With LDA, we obtain for a neutral Au-on-Pt antisite (AuPt) in PtAu (R3̄m, #166) (supercell of 32 atoms) a density of states within about 0.4 eV of the Fermi level of 0.641 states/eV per atom. With PBE+D3(BJ), we obtain for Mg₆S₄TeSe (P3, #143) (remark: doubtful: it includes the strain energy of another functional's geometry) an energy of mixing from Mg3S2Se and Mg3S2Te in the P31m structure of -0.975 meV/atom. With PBE+D3(BJ), we obtain for an isolated sheet of dibismuth tritelluride (Bi₂Te₃) (R3̄m, #166) (3L) a mean distance to the nearest neighbour of 3.100 Å, a height between the outermost atoms of 27.82 Å and a mean spacing of the layers of 10.14 Å. Calculations on NaLiVBiO₆ (R3, #146) with PET-MAD-S 1.6 (machine-learned potential) yield an elastic constant C44 of 22.17 GPa, a highest zone-centre vibration of the computed cell of 759.2 cm⁻¹, an energy of mixing from Li2VBiO6 and Na2VBiO6 in the R3 structure of -2.253 meV/atom, a Poisson's ratio (Hill average) of 0.229, a longitudinal speed of sound in a polycrystal of 4.310 km/s and a transverse speed of sound in a polycrystal of 2.555 km/s. Calculations on the (100) surface of NiPdSi2 (P21) (9.0 Å film) with GGA-PBEsol yield a density of states within about 0.2 eV of the Fermi level of 0.389 states/eV per atom. Calculations on FeCoNiAl(110) surface (P4mm, #99) (8.1 Å slab) with GGA-PBE yield a calculated band gap of 0.00 eV. With RPBE, we obtain for WMo₄(110) surface (I4/m, #87) (4.9 Å slab) (remark: doubtful: it includes the strain energy of another functional's geometry) a surface energy of 3.11 J/m². With GGA-PBE, we obtain for a neutral Tl vacancy (VTl) in thallium tetrafluoroaluminate (TlAlF₄) (I4/mcm, #140) (supercell of 24 atoms) (remark: doubtful) a net spin moment of the cell of 0.333 μB and a largest spin moment on one atom of 0.097 μB.